Computed values

MgHfH$_4$ (R3m) by r2SCAN -> energy of formation -0.4 eV per atom
CuCrSnS3 (Pnma) by r2SCAN+rVV10 -> energy of formation -0.6 eV per atom
ordered Cd$_{0.5}$Zn$_{0.5}$Sb (P2$_1$/c) by r2SCAN+rVV10 -> energy of formation -0.1 eV per atom
LaNi3O6 (C2/m) by r2SCAN+U -> energy of formation -1.6 eV per atom
InP by HSE06+D3 -> energy of formation -0.3 eV per atom [observed: formation enthalpy -22 kcal/mol]
Pb$_3$SnGe$_4$Te$_8$ (R3m) by r2SCAN+rVV10 -> energy of formation -0.2 eV per atom
SrNiH$_3$ (P6$_3$/mmc) by r2SCAN -> energy of formation -0.4 eV per atom
Sr$_3$CaAl$_2$Ir$_2$SbAsO$_6$ (P4mm) by r2SCAN -> energy of formation -2.4 eV per atom
NaBa4Be2Zr2B6O18ICl2 (P42nm) by r2SCAN -> energy of formation -2.9 eV per atom
Al$_4$Si$_4$C$_7$ (P$\bar{3}$m1) by HSE06 -> energy of formation -0.1 eV per atom
Bi$_2$Re$_2$O$_7$ (Fd$\bar{3}$m) by r2SCAN -> energy of formation -1.4 eV per atom
GaB$_4$N$_5$ (P3) by r2SCAN -> energy of formation -1.0 eV per atom